{"compound": "reduced-density amorphous InGaZnO4 (ρ = 4.75 g cm⁻³)", "system": "O atom (neighbours Ga at 1.79 Å (which has 4 O), In at 2.09 Å (5 O), In at 2.21 Å (4 O); 2.82 Å from the defect) at an O vacancy (charge 0; the missing O was bonded to 1 In, 1 Ga and 1 Zn; nearest metals In at 1.5 Å, Zn at 1.7 Å, Ga at 2.7 Å, Zn at 2.9 Å and Zn at 3.5 Å), broadening of 1 eV, energy axis shifted so the ZnO peak matches experiment", "method": "r²SCAN with half a core hole", "remark": "such values missed their lab check; a learned potential made the glass; includes a lasting rearrangement of the glass", "peak energy of the O K-edge absorption (5th of 5 peaks) [eV]": 541.6}